Computed values

When an In atom (bonded to 6 O at 2.14 to 2.34 Å) in amorphous In-Ga-Zn oxide (In:Ga:Zn = 4:2:3) (defect-free, quenched sample 5) is calculated with HSE06 on r2SCAN geometries (remark: such values missed their lab check, which had only other elements; a learned potential made the glass), the quadrupole coupling C_Q of ¹¹⁵In is -177 MHz.

We ran DFT-r2SCAN on GaAs (space group F-43m) doped with 6.9×10²⁰ cm⁻³ Cd occupying 3.12% of the Ga sublattice (periodic array of neutral dopants, at the undoped r2SCAN lattice, no spin-orbit coupling) (remark: not checked against measurements) and found that its computed band gap of the undoped host is 0.926 eV.

We ran ωB97M-V//ωB97X-D3(BJ) on the reaction TeOF$_4$(g) + e⁻ → TeF$_4$(g) + O⁻(g) (remark: not checked against measurements; unsure, as CCSD(T) disagrees) and found that its thermochemical threshold energy at 0 K is 0.16 eV.

We ran rev-vdW-DF2//r2SCAN+rVV10 on the reaction O-H* + Si2Cl6 → O-Si(SiCl3)Cl2* + HCl (first ligand exchange; SiCl3 = trichlorosilyl) on amorphous InGaZnO$_4$ with 6.9 OH groups per square nanometer (1.16 nm² cell) (remark: not checked against measurements; a more strongly bound state lies off this path; one patch of a glass that a learned potential made) and found that its adsorption energy before reaction (negative if bound) is -1.08 eV.